First-principles data

rhombohedral CoNiSi₄ (R3̄m, #166)
functional: r2SCAN meta-GGA
per-axis rms displacement of Co atoms from equilibrium at 298 K: 0.060 Å
per-axis rms displacement of Ni atoms from equilibrium at 298 K: 0.064 Å
per-axis rms displacement of Si atoms from equilibrium at 298 K: 0.066 Å

monoclinic Zn₂MnSe₃ (Cc, #9), at 300 K
functional: r2SCAN meta-GGA
50% thermal conductivity accumulation frequency: 36 cm-1
90% thermal conductivity accumulation frequency: 95 cm-1